- a-S77Si23: r2SCAN+rVV10 (remark: a learned potential made the glass) density 1.816 g/cm³, Young's modulus 8.19 GPa, mean coordination 2.46, mean bond length 2.118 Å, formation energy -0.419 eV/atom
- a-Si0.61Mg0.39O1.61: r2SCAN+rVV10 (remark: a learned potential made the glass) density 2.616 g/cm³, Young's modulus 79.8 GPa, mean coordination of the cations 4.26, mean bond length 1.792 Å, formation energy -2.97 eV/atom
- a-Ge24In19S6Te51: r2SCAN+rVV10 (remark: a learned potential made the glass) density 5.499 g/cm³, Young's modulus 27.2 GPa, mean coordination 3.14, mean bond length 2.768 Å, formation energy -0.147 eV/atom
- a-Sb58Se42: r2SCAN+rVV10 (remark: a learned potential made the glass) density 5.621 g/cm³, Young's modulus 25.3 GPa, mean coordination 2.75, mean bond length 2.747 Å, formation energy -0.0791 eV/atom
- amorphous Sn57Zn35W8 oxide: DFT-r2SCAN (remark: a learned potential made the glass) static dielectric constant 14.7
- amorphous Hf93Al7 oxynitride with 31% N: DFT-r2SCAN (remark: a learned potential made the glass) static dielectric constant 23.0
- a-Zn0.46Si0.3Ga0.24O1.42: DFT-r2SCAN (remark: a learned potential made the glass) static dielectric constant 9.05
- a-Nb0.62Ti0.2Si0.07Te0.11O2.31: DFT-r2SCAN (remark: a learned potential made the glass) static dielectric constant 21.5
- amorphous Si57Ba33Al10 oxynitride with 16% N: DFT-r2SCAN (remark: a learned potential made the glass) static dielectric constant 9.11
- amorphous As48Ga17Se35: DFT-r2SCAN (remark: a learned potential made the glass) static dielectric constant 15.0
- amorphous Hf53Al25Zr22 oxide: r2SCAN with HSE06's shift (remark: a learned potential made the glass) calculated Tauc gap 5.31 eV, refractive index at 633 nm 2.045
- amorphous Al30Hf26Y25Sr19 oxide: r2SCAN+rVV10 (remark: a learned potential made the glass) density 5.576 g/cm³, Young's modulus 102 GPa, mean coordination of the cations 5.72, mean bond length 2.189 Å, formation energy -3.55 eV/atom
- a-Sn0.47Zn0.39In0.08Ge0.06O1.57: r2SCAN+rVV10 (remark: a learned potential made the glass) density 6.194 g/cm³, Young's modulus 108 GPa, mean coordination of the cations 5.22, mean bond length 2.040 Å, formation energy -1.71 eV/atom
- amorphous Ge19S81: r2SCAN with HSE06's shift (remark: a learned potential made the glass) refractive index at 1550 nm 2.037
- amorphous B28Fe61Ta11 alloy: DFT-r2SCAN (remark: a learned potential made the glass) density 8.892 g/cm³, mean coordination 12.0, mean bond length 2.472 Å, formation energy -0.0402 eV/atom
- a-In0.78Al0.12Sn0.1O1.55: DFT-r2SCAN (remark: a learned potential made the glass) static dielectric constant 15.2